ScGe<sub>2</sub> (100) (space group Cmcm), 7.7 Å thick film by optB86b-vdW → electron work function 3.5 eV
Zr2PtPdCu2In2 (space group P-4m2), neutral Zr-on-Pt antisite, 32-atom cell, from the pure elements by DFT-LDA (remark: doubtful: it includes the strain energy of another functional's geometry) → ΔE<sub>f</sub> 2.8 eV
Sc<sub>6</sub>Sn<sub>2</sub>O (111) (space group Fm-3m), 20.5 Å thick film by DFT (r2SCAN) → density of states N(E) averaged over approximately E<sub>F</sub> ± 0.2 eV 1.233 states/eV per atom
Y<sub>5</sub>PtZn<sub>4</sub> (space group P4/mmm) by DFT (r2SCAN) → cell parameter a 3.559 Å, c lattice constant 17.61 Å, volumetric mass density 6.712 g/cm³, average nearest-neighbor distance 3.053 Å, smallest interatomic separation 3.016 Å